tetragonal ordered Rb<sub>0.5</sub>Li<sub>0.5</sub>H (space group P4/mmm) by PBE0 => calculated VBM–CBM gap 3.45 eV
trigonal Si<sub>6</sub>C<sub>5</sub>Ge (space group P3m1), at a pressure of 1.5 GPa by DFT-LDA => density of states N(E) averaged over approximately E<sub>F</sub> ± 0.4 eV 0.142 states/eV per atom